DFT results

MACE-MPA-0 (machine-learned potential) run on CaH4O2BrCl (Imm2) finished: bulk modulus = 20 GPa
PBEsol run on CaTiIr2 (P4/mmm) finished: bulk modulus = 149 GPa